DFT results

When a (100)-oriented In$_{2}$GaPAs$_{2}$ surface [I$\bar{4}$m2] (8.4 Å film) is calculated with revPBE+D3 (remark: doubtful: it includes the strain energy of another functional's geometry), the surface energy γ is 0.7 J/m^2. When the yttrium scandium aluminum nitride Y$_{2}$Sc$_{3}$AlN$_{6}$ [C2/m] is calculated with DFT-PBE, the enthalpy of formation is -1.6 eV atom⁻¹. When a neutral vacant Ir site in IrPt intermetallic [R$\bar{3}$m] (32-atom cell) is calculated with DFT (r2SCAN), the mean radial shift ⟨Δr⟩ of the defect's first neighbours (negative if inward) is -0.022 angstrom and the largest displacement magnitude among host-lattice atoms is 0.089 angstrom. We ran HSEsol on a neutral H interstitial in SnSi4C5 [R3m] (30-atom cell) and found that its calculated maximum bandgap in the neighbourhood of the Fermi energy is 1.546 eV and its calculated HOMO-LUMO energy gap ΔE$_{HL}$ is 0.000 eV.